Computed values

Compound; Space group; Case; Method; Result
B2O5Sn2; #1; holes; HSE06 + spin-orbit coupling; "Seebeck coefficient at 300 K (doping 1e+18 per cm³) 719 μV/K; Seebeck coefficient at 300 K (doping 1e+19 per cm³) 521 μV/K; Seebeck coefficient at 300 K (doping 1e+20 per cm³) 323 μV/K; Seebeck coefficient at 300 K (doping 1e+21 per cm³) 122 μV/K"
As4Cd2Sn; #62; -; r²SCAN+rVV10; "rms displacement at 298 K (As, a) 0.112 Å; rms displacement at 298 K (As, b) 0.109 Å; rms displacement at 298 K (As, c) 0.111 Å"